Computed values

According to r2SCAN+rVV10, Mg-doped layered hexagonal BeO (8.33% of cation sites, layers held flat) (unstressed, disorder represented by a single Be44Mg4O48 quasirandom cell) has a mean Bader charge of Be of 1.76 e, a mean Bader charge of Mg of 1.74 e and a mean Bader charge of O of -1.76 e.